DFT results

| Formula | Space group | Theory | Result |
|---|---|---|---|
| Y3RhPt2In3 | P-62m, No. 189 | DFT (r2SCAN) | 5s orbital population per In atom (occupied states) 1.1; barycentre of the filled part of the In 5s band referenced to the Fermi energy -5.99 eV; 5p orbital population per In atom (occupied states) 2.2; barycentre of the filled part of the In 5p band referenced to the Fermi energy -2.67 eV |
| Hg2ZnCl6 | C2/c, No. 15 | r2SCAN+rVV10 | 5d orbital population per Hg atom (occupied states) 9.9; DOS-weighted average of E − E_VBM over occupied Hg 5d states -5.26 eV; 3d orbital population per Zn atom (occupied states) 10; DOS-weighted average of E − E_VBM over occupied Zn 3d states -5.31 eV; 3p orbital population per Cl atom (occupied states) 5.6; DOS-weighted average of E − E_VBM over occupied Cl 3p states -1.74 eV |
| Ni2AgZn3 | P4/mmm, No. 123 | DFT (r2SCAN) | 3d orbital population per Ni atom (occupied states) 9.1; barycentre of the filled part of the Ni 3d band referenced to the Fermi energy -1.88 eV; 4d orbital population per Ag atom (occupied states) 9.9; barycentre of the filled part of the Ag 4d band referenced to the Fermi energy -5.41 eV; 3d orbital population per Zn atom (occupied states) 10; barycentre of the filled part of the Zn 3d band referenced to the Fermi energy -7.59 eV |
| CoPtSi4 | P4/mmm, No. 123 | DFT (r2SCAN) | 3d orbital population per Co atom (occupied states) 8.1; barycentre of the filled part of the Co 3d band referenced to the Fermi energy -2.71 eV; 5d orbital population per Pt atom (occupied states) 8.9; barycentre of the filled part of the Pt 5d band referenced to the Fermi energy -5.37 eV; 3p orbital population per Si atom (occupied states) 2.7; barycentre of the filled part of the Si 3p band referenced to the Fermi energy -5.02 eV |